Simulation summary

According to PBEsol, harmonic, Mg4CsP3 in P4/mmm (element: Cs) has a lowest Γ-point optical phonon frequency (PBEsol, negative if imaginary) of 41 cm⁻¹, a highest Γ-point phonon frequency without LO-TO splitting (PBEsol) of 355 cm⁻¹, a lowest phonon frequency at cell-doubling q-points (PBEsol, negative if imaginary) of 28 cm⁻¹, a most negative phonon frequency (PBEsol, 0 if no imaginary modes) of 0 cm⁻¹, a highest phonon frequency calculated with PBEsol of 400 cm⁻¹ and an average phonon frequency (PBEsol) of 210 cm⁻¹.

At the PBEsol, harmonic level, InMgKSb2 in I-4m2 (element: K) shows a lowest Γ-point optical phonon frequency (PBEsol, negative if imaginary) of 62 cm⁻¹, a highest Γ-point phonon frequency without LO-TO splitting (PBEsol) of 233 cm⁻¹, a lowest phonon frequency at cell-doubling q-points (PBEsol, negative if imaginary) of 15 cm⁻¹, a most negative phonon frequency (PBEsol, 0 if no imaginary modes) of 0 cm⁻¹, a highest phonon frequency calculated with PBEsol of 242 cm⁻¹ and an average phonon frequency (PBEsol) of 112 cm⁻¹.

At the PBEsol, harmonic level, Li7PH4 in I4/mmm shows a lowest Γ-point optical phonon frequency (PBEsol, negative if imaginary) of 184 cm⁻¹, a highest Γ-point phonon frequency without LO-TO splitting (PBEsol) of 1285 cm⁻¹, a lowest phonon frequency at cell-doubling q-points (PBEsol, negative if imaginary) of 105 cm⁻¹, a most negative phonon frequency (PBEsol, 0 if no imaginary modes) of 0 cm⁻¹, a highest phonon frequency calculated with PBEsol of 1295 cm⁻¹ and an average phonon frequency (PBEsol) of 499 cm⁻¹.

According to PBEsol, harmonic, GaBiO3 in Cm has a lowest Γ-point optical phonon frequency (PBEsol, negative if imaginary) of 73 cm⁻¹, a highest Γ-point phonon frequency without LO-TO splitting (PBEsol) of 631 cm⁻¹, a lowest phonon frequency at cell-doubling q-points (PBEsol, negative if imaginary) of 2 cm⁻¹, a most negative phonon frequency (PBEsol, 0 if no imaginary modes) of 0 cm⁻¹, a highest phonon frequency calculated with PBEsol of 702 cm⁻¹ and an average phonon frequency (PBEsol) of 307 cm⁻¹.

According to PBEsol, harmonic, Hf2BiRbO6 in Amm2 has a lowest Γ-point optical phonon frequency (PBEsol, negative if imaginary) of 49 cm⁻¹, a highest Γ-point phonon frequency without LO-TO splitting (PBEsol) of 746 cm⁻¹, a lowest phonon frequency at cell-doubling q-points (PBEsol, negative if imaginary) of -69 cm⁻¹, a most negative phonon frequency (PBEsol, 0 if no imaginary modes) of -69 cm⁻¹ and a highest phonon frequency calculated with PBEsol of 806 cm⁻¹.

At the PBEsol, harmonic level, OsRuTe4 in P2/m shows a lowest Γ-point optical phonon frequency (PBEsol, negative if imaginary) of 97 cm⁻¹, a highest Γ-point phonon frequency without LO-TO splitting (PBEsol) of 235 cm⁻¹, a lowest phonon frequency at cell-doubling q-points (PBEsol, negative if imaginary) of 56 cm⁻¹, a most negative phonon frequency (PBEsol, 0 if no imaginary modes) of 0 cm⁻¹, a highest phonon frequency calculated with PBEsol of 264 cm⁻¹ and an average phonon frequency (PBEsol) of 163 cm⁻¹.

At the PBEsol, harmonic level, vacancy-ordered double perovskite rubidium hexabromostannate in Fm-3m shows a lowest Γ-point optical phonon frequency (PBEsol, negative if imaginary) of -15 cm⁻¹, a highest Γ-point phonon frequency without LO-TO splitting (PBEsol) of 211 cm⁻¹, a lowest phonon frequency at cell-doubling q-points (PBEsol, negative if imaginary) of -13 cm⁻¹, a most negative phonon frequency (PBEsol, 0 if no imaginary modes) of -15 cm⁻¹ and a highest phonon frequency calculated with PBEsol of 230 cm⁻¹.

According to PBEsol, harmonic, ordered CuNI0.5Br0.5 in Pmn21 has a lowest Γ-point optical phonon frequency (PBEsol, negative if imaginary) of 17 cm⁻¹, a highest Γ-point phonon frequency without LO-TO splitting (PBEsol) of 2147 cm⁻¹, a lowest phonon frequency at cell-doubling q-points (PBEsol, negative if imaginary) of 10 cm⁻¹, a most negative phonon frequency (PBEsol, 0 if no imaginary modes) of 0 cm⁻¹, a highest phonon frequency calculated with PBEsol of 2152 cm⁻¹ and an average phonon frequency (PBEsol) of 267 cm⁻¹.

According to PBEsol, harmonic, Ag3SrRa2Sb3 in P6322 (element: Sr) has a lowest Γ-point optical phonon frequency (PBEsol, negative if imaginary) of 39 cm⁻¹, a highest Γ-point phonon frequency without LO-TO splitting (PBEsol) of 165 cm⁻¹, a lowest phonon frequency at cell-doubling q-points (PBEsol, negative if imaginary) of 30 cm⁻¹, a most negative phonon frequency (PBEsol, 0 if no imaginary modes) of 0 cm⁻¹, a highest phonon frequency calculated with PBEsol of 165 cm⁻¹ and an average phonon frequency (PBEsol) of 87 cm⁻¹.

According to PBEsol, harmonic, CdKP in P-6m2 (element: K) has a lowest Γ-point optical phonon frequency (PBEsol, negative if imaginary) of 91 cm⁻¹, a highest Γ-point phonon frequency without LO-TO splitting (PBEsol) of 280 cm⁻¹, a lowest phonon frequency at cell-doubling q-points (PBEsol, negative if imaginary) of 40 cm⁻¹, a most negative phonon frequency (PBEsol, 0 if no imaginary modes) of 0 cm⁻¹, a highest phonon frequency calculated with PBEsol of 330 cm⁻¹ and an average phonon frequency (PBEsol) of 139 cm⁻¹.

According to PBEsol, harmonic, ScY3O6 in R-3 has a lowest Γ-point optical phonon frequency (PBEsol, negative if imaginary) of 105 cm⁻¹, a highest Γ-point phonon frequency without LO-TO splitting (PBEsol) of 627 cm⁻¹, a lowest phonon frequency at cell-doubling q-points (PBEsol, negative if imaginary) of 78 cm⁻¹, a most negative phonon frequency (PBEsol, 0 if no imaginary modes) of 0 cm⁻¹, a highest phonon frequency calculated with PBEsol of 649 cm⁻¹ and an average phonon frequency (PBEsol) of 330 cm⁻¹.

At the PBEsol, harmonic level, LiLuO2 in I41/amd shows a lowest Γ-point optical phonon frequency (PBEsol, negative if imaginary) of 120 cm⁻¹, a highest Γ-point phonon frequency without LO-TO splitting (PBEsol) of 515 cm⁻¹, a lowest phonon frequency at cell-doubling q-points (PBEsol, negative if imaginary) of 64 cm⁻¹, a most negative phonon frequency (PBEsol, 0 if no imaginary modes) of 0 cm⁻¹, a highest phonon frequency calculated with PBEsol of 681 cm⁻¹ and an average phonon frequency (PBEsol) of 295 cm⁻¹.

At the PBEsol, harmonic level, Rh3Lu2Ge in P63/mmc shows a lowest Γ-point optical phonon frequency (PBEsol, negative if imaginary) of 60 cm⁻¹, a highest Γ-point phonon frequency without LO-TO splitting (PBEsol) of 288 cm⁻¹, a lowest phonon frequency at cell-doubling q-points (PBEsol, negative if imaginary) of 39 cm⁻¹, a most negative phonon frequency (PBEsol, 0 if no imaginary modes) of 0 cm⁻¹, a highest phonon frequency calculated with PBEsol of 288 cm⁻¹ and an average phonon frequency (PBEsol) of 137 cm⁻¹.

According to PBEsol, harmonic, K2PdAs2 in Cmcm has a lowest Γ-point optical phonon frequency (PBEsol, negative if imaginary) of 46 cm⁻¹, a highest Γ-point phonon frequency without LO-TO splitting (PBEsol) of 283 cm⁻¹, a lowest phonon frequency at cell-doubling q-points (PBEsol, negative if imaginary) of 31 cm⁻¹, a most negative phonon frequency (PBEsol, 0 if no imaginary modes) of 0 cm⁻¹, a highest phonon frequency calculated with PBEsol of 289 cm⁻¹ and an average phonon frequency (PBEsol) of 121 cm⁻¹.

According to PBEsol, harmonic, magnesium hydride in Fm-3m has a lowest Γ-point optical phonon frequency (PBEsol, negative if imaginary) of 710 cm⁻¹, a highest Γ-point phonon frequency without LO-TO splitting (PBEsol) of 1125 cm⁻¹, a lowest phonon frequency at cell-doubling q-points (PBEsol, negative if imaginary) of -1204 cm⁻¹, a most negative phonon frequency (PBEsol, 0 if no imaginary modes) of -1204 cm⁻¹ and a highest phonon frequency calculated with PBEsol of 1273 cm⁻¹.

According to PBEsol, harmonic, LiTiReO6 in P312 (element: Li) has a lowest Γ-point optical phonon frequency (PBEsol, negative if imaginary) of -154 cm⁻¹, a highest Γ-point phonon frequency without LO-TO splitting (PBEsol) of 803 cm⁻¹, a lowest phonon frequency at cell-doubling q-points (PBEsol, negative if imaginary) of -139 cm⁻¹, a most negative phonon frequency (PBEsol, 0 if no imaginary modes) of -154 cm⁻¹ and a highest phonon frequency calculated with PBEsol of 806 cm⁻¹.

At the PBEsol, harmonic level, Pb6MgPr in Fm-3m (element: Mg) shows a lowest Γ-point optical phonon frequency (PBEsol, negative if imaginary) of 25 cm⁻¹, a highest Γ-point phonon frequency without LO-TO splitting (PBEsol) of 125 cm⁻¹, a lowest phonon frequency at cell-doubling q-points (PBEsol, negative if imaginary) of 22 cm⁻¹, a most negative phonon frequency (PBEsol, 0 if no imaginary modes) of 0 cm⁻¹, a highest phonon frequency calculated with PBEsol of 125 cm⁻¹ and an average phonon frequency (PBEsol) of 65 cm⁻¹.

At the PBEsol, harmonic level, NbLiN2 in R-3m shows a lowest Γ-point optical phonon frequency (PBEsol, negative if imaginary) of 73 cm⁻¹, a highest Γ-point phonon frequency without LO-TO splitting (PBEsol) of 658 cm⁻¹, a lowest phonon frequency at cell-doubling q-points (PBEsol, negative if imaginary) of -76 cm⁻¹, a most negative phonon frequency (PBEsol, 0 if no imaginary modes) of -76 cm⁻¹ and a highest phonon frequency calculated with PBEsol of 692 cm⁻¹.

At the PBEsol, harmonic level, TiMgLi2O4 in P4/nmm shows a lowest Γ-point optical phonon frequency (PBEsol, negative if imaginary) of -68 cm⁻¹, a highest Γ-point phonon frequency without LO-TO splitting (PBEsol) of 780 cm⁻¹, a lowest phonon frequency at cell-doubling q-points (PBEsol, negative if imaginary) of -69 cm⁻¹, a most negative phonon frequency (PBEsol, 0 if no imaginary modes) of -69 cm⁻¹ and a highest phonon frequency calculated with PBEsol of 861 cm⁻¹.

According to PBEsol, harmonic, V2BeO6 in I4/mmm has a lowest Γ-point optical phonon frequency (PBEsol, negative if imaginary) of 10 cm⁻¹, a highest Γ-point phonon frequency without LO-TO splitting (PBEsol) of 1067 cm⁻¹, a lowest phonon frequency at cell-doubling q-points (PBEsol, negative if imaginary) of 3 cm⁻¹ and a highest phonon frequency calculated with PBEsol of 1074 cm⁻¹.

At the PBEsol, harmonic level, SrBa2TeO6 in R-3 shows a lowest Γ-point optical phonon frequency (PBEsol, negative if imaginary) of 38 cm⁻¹, a highest Γ-point phonon frequency without LO-TO splitting (PBEsol) of 704 cm⁻¹, a lowest phonon frequency at cell-doubling q-points (PBEsol, negative if imaginary) of 45 cm⁻¹, a most negative phonon frequency (PBEsol, 0 if no imaginary modes) of 0 cm⁻¹, a highest phonon frequency calculated with PBEsol of 705 cm⁻¹ and an average phonon frequency (PBEsol) of 287 cm⁻¹.

According to PBEsol, harmonic, Cd3K2RbSb3 in P-62m (element: K) has a lowest Γ-point optical phonon frequency (PBEsol, negative if imaginary) of 29 cm⁻¹, a highest Γ-point phonon frequency without LO-TO splitting (PBEsol) of 179 cm⁻¹, a lowest phonon frequency at cell-doubling q-points (PBEsol, negative if imaginary) of 21 cm⁻¹, a most negative phonon frequency (PBEsol, 0 if no imaginary modes) of 0 cm⁻¹, a highest phonon frequency calculated with PBEsol of 179 cm⁻¹ and an average phonon frequency (PBEsol) of 88 cm⁻¹.

At the PBEsol, harmonic level, Cs2PbF6 in Fm-3m shows a lowest Γ-point optical phonon frequency (PBEsol, negative if imaginary) of -9 cm⁻¹, a highest Γ-point phonon frequency without LO-TO splitting (PBEsol) of 489 cm⁻¹, a lowest phonon frequency at cell-doubling q-points (PBEsol, negative if imaginary) of 20 cm⁻¹ and a highest phonon frequency calculated with PBEsol of 492 cm⁻¹.

According to PBEsol, harmonic, ZnCdCa in P-6m2 has a lowest Γ-point optical phonon frequency (PBEsol, negative if imaginary) of 92 cm⁻¹, a highest Γ-point phonon frequency without LO-TO splitting (PBEsol) of 158 cm⁻¹, a lowest phonon frequency at cell-doubling q-points (PBEsol, negative if imaginary) of -41 cm⁻¹, a most negative phonon frequency (PBEsol, 0 if no imaginary modes) of -41 cm⁻¹ and a highest phonon frequency calculated with PBEsol of 211 cm⁻¹.